SevenNet-l3i5 (machine-learned potential) predicts that Cd3LaZr2 [P4/mmm] (remark: doubtful: it relaxed to a cell whose proportions differ from the given one's by over 8%) has a G_VRH of 23.13 GPa, an E_VRH of 62.40 GPa, a C11 of 88.04 GPa, a C12 of 51.17 GPa, a C13 of 64.15 GPa and a C33 of 85.70 GPa.
PET-OMat-S (machine-learned potential) predicts that TaRh [P4/mmm] has an average volume per atom of 15.9 A^3/atom.
PBEsol gives Mg3Pd4Al2 [P-3m1] an average volume per atom of 15.3 A^3/atom.
r2SCAN gives La5As4Bi [I4/mmm] an average volume per atom of 31.2 A^3/atom.
r²SCAN+D3(BJ) gives KLaAs [Imm2] (at 6 GPa) (remark: doubtful: the average over energy may be far from the value at the Fermi level itself, and can even change the other way) a density of states within about 0.2 eV of the Fermi energy of 0.483 states/eV per atom.
r²SCAN+SOC gives Cu3IrGa8 [Pm-3m] a formation energy per atom of -0.17 eV per atom.
r2SCAN gives Sc4NbGa3 [I4/mmm] a density of states within about 0.2 eV of the Fermi energy of 0.913 states/eV per atom.
MS1 gives UPt4Au [F-43m] a density of states within about 0.2 eV of the Fermi energy of 0.774 states/eV per atom, an electron spin polarization in an energy window around EF of 65.67 % and a largest on-site spin moment of 1.632 μ_B.